Computed values

At the GGA-PBEsol level, MgZr₂Rh in P4mm, #99 shows a K0 of 99 GPa.
At the PET-OMat-S (machine-learned potential) level, Al substituting for In (10-fold site) in Zn2In3 in P63/mmc (1 in 18) shows a substitution energy of 0.26 eV.
According to HSEsol, a sheet of InCrS3 has a theoretical maximum bandgap in the neighbourhood of the Fermi energy of 2.104 eV, a theoretical HOMO-LUMO gap of 2.104 eV and a maximum atom-resolved spin moment of 3.100 μB.
At the r²SCAN level, the (001) facet of KGaSe₂ in C2/c, #15 (t_film = 21.4 Å) shows a theoretical minimum direct band gap of 2.982 eV.
At the r2SCAN+SOC level, the (010) facet of Ca₃Pt₄Si₂ in C2/m, #12 (t_film = 6.4 Å) shows a work function φ of 3.32 eV.
At the PET-OMat-S (machine-learned potential) level, scheelite-type BaWO₄ shows an elastic tensor component C44 of 23.06 GPa, a Hill-averaged Poisson ratio of 0.315, a longitudinal acoustic velocity (polycrystalline average) of 3.740 km s⁻¹, a speed of sound (shear waves, polycrystal) of 1.943 km s⁻¹ and a Debye temperature from elastic constants of 248.5 K.
According to r²SCAN, the (100) facet of CdZn₄SeTe₄ in Imm2, #44 (t_film = 6.4 Å) has a theoretical minimum direct band gap of 2.151 eV.
According to PBEsol+DMFT, a neutral Nb-on-Ta antisite (site 2 of 2) in Ta2Nb3VC3 in P3m1 (36-atom cell) has a largest long-lived d-shell local moment in the paramagnetic state of 0.161 μB and a largest instantaneous d-electron local moment of 1.785 μB.
At the LDA level, the (10-10) surface of MgTiN2 in R-3m (3.5 Å film) shows an electron affinity (EA) of 3.53 eV.
At the PET-OMat-S (machine-learned potential) level, Pt₅In₃ in Pbam, #55 shows a Debye temperature from elastic constants of 224.4 K.
According to OFR2, Ta₂Mo in I4/mmm, #139 has a mean density of states in a window of roughly ±0.4 eV centred on EF of 0.951 states/eV per atom.
At the HSE06+D3(BJ) level, ZrSnSe₄ in Pmn2₁, #31 (remark: doubtful) shows a theoretical band gap of 0.28 eV.
According to GGA-PBEsol, the (100) surface of YCo2Ga2 in I4/mmm (6.0 Å film) has a work function φ of 4.12 eV.
According to r²SCAN, RuWO₅ in Pmma, #51 has a theoretical band gap of 0.00 eV.
According to r²SCAN, a substitutional Zn impurity at the Ga site (ZnGa) (next to 6 Ga, 6 Pd and 1 Pt) in PtPd₃Ga₄ in R3, #146 (1/16 substitution) (remark: doubtful: the k-mesh, or the interpolation on it, may be too coarse) has a mean density of states in a window of roughly ±0.4 eV centred on EF of 0.308 states/eV per atom.
According to r²SCAN, a substitutional Pb impurity at the Cr site (PbCr) in C40 CrSi₂ (1/9 substitution) has a theoretical HOMO-LUMO gap of 0.000 eV.